Formula	Space group	System	Theory	Remark	Theoretical maximum gap around the Fermi energy [eV]	net μ_spin per cell [μB]	Highest spin magnetic moment among all atomic sites [μB]
Cd6ZnS2Se5	R3m	V_{Cd}⁰ (site 1 of 6), 42-atom host supercell	PBE0	doubtful: the run may have ended in a false, metastable or unconverged electronic or spin state	1.099	0.000	0.074